DFT results

1. Si-rich a-SiN:H with 13 at.% H (Si52N56H16 model), reaction Si-N + NH3 → Si-NH2 + H-N of one molecule with one Si-N bond, one representative bond, length 1.71 Å, reacting Si center with 1 H and 3 N neighbors, departing N with 3 Si at 115° and 118° relative to the bond: r2SCAN on r2SCAN+rVV10 geometries (remark: not checked against measurements; the glass is a bond-switching model; other bonds change too; includes a lasting rearrangement of the glass) pre-reactive complex energy relative to the separated reactants (free molecule and empty glass) 0.98 eV
2. rutile germania, pair made of a N-on-O substitution and the H interstitial, charge +1, spin 1/2, about Cs symmetry, nucleus: Ge with 5 O at 1.82 to 2.05 Å and 1 N at 1.90 Å, 1.9 Å from the atom with the most spin, mean of 2 alike: HSE06 ⁷³Ge quadrupolar coupling constant 40.5 MHz, quadrupolar asymmetry parameter ηQ 0.22, Voronoi spin population of the atom -0.007 electrons, atomic s spin population ρs (PAW sphere) -0.007 electrons, p-projected spin magnetization within the atom's PAW sphere -0.010 electrons, integrated d spin density inside the atomic PAW sphere 0.002 electrons
3. calcium fluoride (CaF2) in Fm-3m, cubic fluorite phase, [100] tensile loading, zero lateral and shear stresses: r²SCAN (remark: past the first instability in r2SCAN) strain perpendicular to both the pulling direction and [010] at 42.5% axial extension -1.1 %, strain perpendicular to both the pulling direction and [010] at 45% axial extension -0.6 %, strain perpendicular to both the pulling direction and [010] at 47.5% axial extension -0.1 %, strain perpendicular to both the pulling direction and [010] at 50% axial extension 0.4 %, strain perpendicular to both the pulling direction and [010] at 52.5% axial extension 1.0 %, strain perpendicular to both the pulling direction and [010] at 55% axial extension 1.6 %
4. MoO(HCl)NCl2 adsorbed on the Mo/N-terminated (001) surface of β-Mo2N: optB88-vdW//rev-vdW-DF2 (remark: the same calculation in rev-vdW-DF2 missed its lab check; some starts fell apart, so it may be short-lived) E_form (ref. Mo(s), HCl(g), NH3(g), H2O(g), H2(g)) -5.17 eV
5. reaction Hacac* → acac* + H* on Al-terminated RuAl(100), Hacac: acetylacetone (enol), acac: acetylacetonate: optB88-vdW//rev-vdW-DF2 (remark: not checked against measurements) ΔEr (each adsorbed species calculated separately) -0.18 eV
6. wurtzite AlN with Zn on 25% of the cation sites and W on 8.33% of the cation sites, stress-free, one quasi-random Al32Zn12W4N48 cell, single domain: r²SCAN (remark: the same calculation in r2SCAN+rVV10 missed its lab check; the gap is narrow, which makes responses unsure) piezoelectric modulus d33 5.5 pm/V, piezoelectric modulus d31 -2.1 pm/V, piezoelectric modulus d15 -2.7 pm/V, thin-film piezoelectric coefficient d33,f along c, substrate-clamped 4.11 pm/V
7. product complex (PC) for the ligand exchange WOF4(g) + AlH3(g) → WH(O)F3(g) + AlH2F(g), multiplicity = 1: ωB97X-D3(BJ) (ωB97X-V for some structures) entropy relative to the separated reactants at 298 K and 1 bar -140.9 J/(mol K)
8. sinoite (disilicon dinitride oxide), pair made of antisite O on the N sublattice and a vacant Si site, charge 0, spin 1/2, about C1 symmetry, nucleus: O with 2 Si at 1.62 to 1.64 Å, 3.56 Å from the atom with the most spin: DD-PBE0 on HSE06 geometries a_iso(¹⁷O) -17.2 MHz, oxygen-17 anisotropic hyperfine constant b, defined by A∥ = a + 2b -2.55 MHz, nuclear quadrupole coupling constant of ¹⁷O -5.81 MHz, Voronoi spin population of the atom 0.015 electrons
9. an isolated pair of neutral N and La atoms, lowest electronic state found, positive if the La end is positive: scalar-relativistic r2SCAN μ at 1.1 Å separation 2.35 D, μ at 1.2 Å separation 2.82 D, μ at 1.3 Å separation 3.59 D, μ at 1.4 Å separation 4.46 D, μ at 1.5 Å separation 5.33 D
10. hydrogen-terminated Si(110) surface, reaction GeCl4(g) + H* → GeCl3* + HCl(g) (exchange with a surface group; the two bonds swap partners) at a surface Si atom, computational cell spanning 1.25 nm^2: r2SCAN+rVV10 (remark: its k-points omit Γ, so the gap may be too wide) E_LUMO − E_vac of the slab after reaction, with any gaseous byproduct removed -3.94 eV
11. freestanding (100)-oriented Hf0.5Zr0.5O2 thin film 6 cation layers thick, cut from the ferroelectric orthorhombic Pca2_1 phase, polar c axis, layer-by-layer Hf/Zr ordering, 4 adsorbed H2O per face per 26 Å² surface unit cell: PBEsol on r2SCAN+rVV10 geometries (remark: not checked against measurements) energy measured from the monoclinic (P21/c) bulk and a reservoir of free H2O at 0 K -226.7 meV per cation, parent-crystal ΔE vs. bulk monoclinic (P21/c) 55.2 meV per cation
12. tantalum trialuminide (Al3Ta) in I4/mmm, vacant Al site, Al site (2b) in the TiAl3-type structure: PBEsol + defect scattering theory (remark: not checked against measurements; only the initial slope, as a whole at.% may add far less; spin-orbit coupling would change it) Δρ0,avg/c in the dilute limit 73.5 μΩ cm per at.%